First-principles data

SiGe [P-3m1], -0.75% biaxial strain in the (0001) plane by DFT-HSE06 => computed band gap 0.72 eV [experimental value: Si0.5Ge0.5 (alloy, amorphous): optical gap 1.45 eV (film, hydrogenated a-Si,Ge:H, about 50 at.% Ge, glow discharge, Tauc plot)]
Ti3In2 [R-3m, rhombohedral] by PBEsol+SOC => computed band gap 0.00 eV
orthorhombic tungstia [Pbcn, orthorhombic], at a pressure of 12 GPa by DFT-PBEsol => computed band gap 1.63 eV [experimental value: WO3 (phase not stated) at ambient pressure: band gap 2.6 eV (direct)]
MgCdZn2O4 [I-4m2, tetragonal], (001) in-plane biaxial strain of +3%, no out-of-plane cell relaxation by M06-2X => computed band gap 5.49 eV
HfTiCu4In2 [P4/mmm, tetragonal] by HSEsol => computed band gap 0.00 eV
Sc3GaSi2 [Immm, orthorhombic] by DFT-HSE06 => computed band gap 0.00 eV
Na3Cd2Cl7 [I4/mmm] by DFT-HSE06 => computed band gap 3.90 eV
Au5SiP [P4/mmm] by HSE12 => computed band gap 0.00 eV
MoGe2C3 [P3m1, trigonal], lattice fixed to that of MoSi2C3 by PBEsol+DMFT => computed band gap 0.00 eV
ordered Sr0.25Ca0.75S [P4/mmm, tetragonal], under uniaxial strain of +0.75% in the [110] direction by DD-r2SCANH => computed band gap 4.20 eV
ordered Sn0.25Si0.75 [R3m, rhombohedral], under biaxial strain of -0.8% in the (0001) plane by GW (G0W0@HSE06) => computed band gap 0.71 eV
La2Cr2O3Te2 [I4/mmm] by r2SCAN+SOC (remark: not the ground state) => computed band gap 0.00 eV
SrZrSi2O7 [C2, monoclinic], under biaxial strain of +1% in the (001) plane by HSEsol => computed band gap 6.35 eV
Mg3Zn3SSe2Te3 [Pm, monoclinic] by DFT-HSE06 => computed band gap 2.28 eV
Ta5W2 [R-3m, rhombohedral] by DFT-HSE06 => computed band gap 0.00 eV
MgZn2S2Te [P3m1, trigonal] by HISS => computed band gap 1.84 eV
ordered Mg0.5Zn0.5Te [R3m, rhombohedral], under biaxial strain of +1.5% in the (0001) plane by DFT-HSE06 => computed band gap 2.10 eV
TiPtSi [F-43m, cubic], (001) in-plane biaxial strain of +1%, no out-of-plane cell relaxation by DFT-HSE06 => computed band gap 1.57 eV
BeHF [I212121, orthorhombic] by DFT-HSE06 => computed band gap 7.84 eV
Rh3Ir [Pm-3m, cubic], under uniaxial strain of -3% in the [001] direction by optB88-vdW => computed band gap 0.00 eV
LiLa2CuO2S2 [P-4m2, tetragonal], (100) in-plane biaxial strain of +1.6%, no out-of-plane cell relaxation by TASK => computed band gap 2.90 eV
InB3N4 [Cm, monoclinic], under biaxial strain of +0.5% in the (001) plane by evGW@r2SCAN => computed band gap 1.99 eV
Y2ZnIn3 [Cm, monoclinic] by BEEF-vdW => computed band gap 0.00 eV
YAgSn2S4 [P2/m, monoclinic] by DD-r2SCANH => computed band gap 1.22 eV